HSE06 hybrid DFT gives near-interface V_O, monoclinic HfO₂(001) on amorphous SiO₂ (2.0 Å into the amorphous SiO2 from interface 1, at a site bonded to 2 Si) (remark: one site in one model; a metastable level; a nearby site is lower; a lower state of another sort isn't counted; this method missed its lab check) a transition level above valence band of monoclinic HfO2 (+1/0) of 4.03 eV, a transition level below conduction band of monoclinic HfO2 (+1/0) of 1.66 eV, a transition level above valence band of amorphous SiO2 (+1/0) of 4.57 eV and a transition level below conduction band of amorphous SiO2 (+1/0) of 2.90 eV.